* reaction Mo(PhMe)2* → Mo(cyclo[C(CH2)CHCHCHCHCH])(PhMe)* + H* on Mo(110) precovered with 1.1 PhMe per nm², A = 1.75 nm²: RPBE//rev-vdW-DF2 (remark: the barrier may be far too high, as the path may not begin at the reactant's lowest pose; any barrier to entering the layer is left out) transition-state energy referenced to the vapour-phase reactant 1.03 eV
* dissociation of adsorbed CH3CH2I into adsorbed CH2CH2I and H on Ru(0001) with 1.3 preadsorbed ethylbenzene molecules per nm², 1.59 nm² cell, PhEt: ethylbenzene: r2SCAN+rVV10//rev-vdW-DF2 (remark: the same calculation in rev-vdW-DF2 missed its lab check on clean surfaces' barriers; any barrier to entering the layer is left out; a reactant or product has no intact minimum; further bonds break past the saddle) transition-state energy referenced to the vapour-phase reactant -1.25 eV